crystal; symmetry; system; functional; remark; result; measured
AgBiMo2O8; C2/m; (110) surface; HSE06, with the vacuum from r2SCAN+rVV10; -; "ionisation energy by HSE06 7.15 eV; electron affinity by HSE06 at the most stable face 4.06 eV"; -
TiNb31N32; Pm-3m, no. 221; -; r²SCAN; -; "density 8.19 g/cm³; energy above competing phases 222 meV/atom; cohesive energy 6.70 eV/atom; states at Fermi level 0.48 per eV per atom"; -
PdAu2Se; Cmcm, no. 63; (0 0 1) surface plane; RPBE; -; work function 4.9 eV; -
Cu24AsP7Se16S16; Cm; -; r2SCANh; -; volume 19 Å³/atom; -
chalcopyrite AgAlS2; I-42d, no. 122; -; the study of doping limits (r2SCAN, against HSE06's band edges); -; "n-type doping limit below the conduction-band bottom 1.139 eV; p-type doping limit above the valence-band top -0.04 eV"; -
MnP2O7; P63/m, no. 176; -; r2SCAN+U; the magnetic order is undecided; "largest atomic moment 2.58 μB; magnetisation 0.29 T; lead of parallel spins over the best other order 0.0 meV per magnetic atom"; -
LaCo3Ga2; P6/mmm, no. 191; -; r²SCAN; -; magnetic moment 0.0 μB/atom; -
SrO2; I4/mmm, no. 139; -; r²SCAN; -; "density 4.76 g/cm³; energy above competing phases 9 meV/atom; cohesive energy 4.58 eV/atom"; density 4.78 g/cm³ (tetragonal, 298 K)
CoTi2S4; C2/m, no. 12; -; r²SCAN; -; volume 16 Å³/atom; -
RhSb7Te16F48; P1, no. 1; -; r2SCAN+rVV10; -; bulk modulus 20 GPa; -
Zn4Te3S; P-43m, no. 215; -; r²SCAN; -; formation energy -0.6 eV/atom; -
SrNi2BiSb; P21/m, no. 11; -; r²SCAN; -; magnetic moment 0.0 μB/atom; -
Fe2Zn; Cmcm; -; r²SCAN; -; magnetic moment 1.7 μB/atom; -
BaSr7Cu16Si8Se32; I222, no. 23; -; r2SCANh; -; magnetic moment 0.0 μB/atom; -
Ta3Ge; P42/n; (110) surface; RPBE; -; adsorption energy of N by RPBE -1.45 eV; -
KAlO2; Pbca; Be on Al's site; the study of a defect (r2SCAN, against HSE06's band edges, with one trapped carrier's self-interaction removed); -; defect's formation energy in mid-gap, under the growth that favours it 0.31 eV; -